W at the (10-11)[1-210] symmetric tilt grain boundary in hcp Ru, one solute atom per 0.66 nm² by r2SCAN (remark: not checked against measurements) -> E(solute at its as-cleaved free-surface site) − E(solute on a substitutional site in bulk Ru) 0.30 eV